First-principles data

At the vdW-DF2 level, CoF6Os (space group R-3, #148) shows a total magnetic moment per atom of 0.42 Bohr magnetons per atom.

According to HSE06, the (0001) surface of Fe2Ga3 (space group P-3m1) (19.5 Å film) has a total magnetic moment per atom of 1.06 Bohr magnetons per atom.

At the PBEsol level, the (100) surface of Mn5Al (space group Cmmm) (5.8 Å film) (remark: doubtful) shows a total magnetic moment per atom of 0.41 Bohr magnetons per atom.

At the HSE06 level, Co2Fe3NiPt4(1 1 0) (space group Pmm2, #25) (d_slab = 6.4 Å) shows a total magnetic moment per atom of 1.66 Bohr magnetons per atom.

At the HSE06 level, Am4AsP3 (space group Pm-3m, #221) shows a total magnetic moment per atom of 3.00 Bohr magnetons per atom.

At the HSE06 level, rhombohedral neodymium oxide fluoride (space group R-3m, #166) shows a total magnetic moment per atom of 1.00 Bohr magnetons per atom.

According to rVV10, FeW3(1 1 0) (space group Fm-3m, #225) (d_slab = 6.5 Å) has a total magnetic moment per atom of 0.34 Bohr magnetons per atom.

According to TASK, CoF6Rb2 (space group Fm-3m, #225) has a total magnetic moment per atom of 0.56 Bohr magnetons per atom.

At the r2SCAN level, CaF6Mn(1 0 0) (space group C2/m, #12) (d_slab = 3.9 Å) shows a total magnetic moment per atom of 0.38 Bohr magnetons per atom.

At the PBEsol level, Al4MnPt2(0001) (space group R-3m, #166) (d_slab = 13.5 Å) shows a total magnetic moment per atom of 0.30 Bohr magnetons per atom.

At the r2SCAN level, a 2D form of CrS6Ta2 (space group C2/m, #12) (thickness 1 layer) shows a total magnetic moment per atom of 0.28 Bohr magnetons per atom.

According to HISS, MoO4Zr(1 0 0) (space group Cmmm, #65) (d_slab = 10.0 Å) has a total magnetic moment per atom of 0.33 Bohr magnetons per atom.